Computed values

Sc10RuAl3 [P6_3/mmc, no. 194] was studied in r2SCAN, where its formation energy from the elements equals -0.35 eV per atom. Within r2SCAN+rVV10, C14H13NO7 [P2_1, no. 4] is found to have a formation energy from the elements of -0.29 eV per atom. Within r2SCAN, V2CoPd9 [P4/mmm, no. 123] is found to have a formation energy from the elements of -0.19 eV per atom. ordered Sr0.5Ca0.5Ge [Pmc2_1, no. 26] was studied in r2SCAN, where its formation energy from the elements equals -0.71 eV per atom. Ru6PdP4 [P-6m2, no. 187] was studied in r2SCAN, where its formation energy from the elements equals -0.45 eV per atom. Pt2Bi3 [R-3c, no. 167] was studied in r2SCAN+rVV10, where its formation energy from the elements equals -0.19 eV per atom. Cs2Te2O5 [Pbca] was studied in r2SCAN, where its formation energy from the elements equals -1.46 eV per atom. BaAu4Sn [C2/m, no. 12] was studied in r2SCAN, where its formation energy from the elements equals -0.46 eV per atom. Within r2SCAN+rVV10, Ba2Sb3 [Immm, no. 71] is found to have a formation energy from the elements of -1.02 eV per atom. Ta5S8 [P6_3/mmc, no. 194] was studied in r2SCAN, where its formation energy from the elements equals -1.24 eV per atom. La5Rh3 [P-1, no. 2] was studied in r2SCAN, where its formation energy from the elements equals -0.67 eV per atom. Hf3PdN [Cmcm, no. 63] was studied in r2SCAN, where its formation energy from the elements equals -1.15 eV per atom. PtZnSi [Pnma] was studied in r2SCAN, where its formation energy from the elements equals -0.52 eV per atom. MnPt2Zn [P4/mmm, no. 123] was studied in r2SCAN, where its formation energy from the elements equals -0.68 eV per atom. Within r2SCAN, Y12Fe6In [Im-3, no. 204] is found to have a formation energy from the elements of -0.01 eV per atom. ordered Rb0.5K0.5AuTe [P-3m1, no. 164] was studied in r2SCAN+rVV10, where its formation energy from the elements equals -0.73 eV per atom.